Simulation summary

With DFT (r2SCAN), we obtain for tetragonal Al$_3$MgY$_4$ (space group P4/mmm) a resistivity × MFP, worst axis of 23.1 ×10⁻¹⁶ Ω m².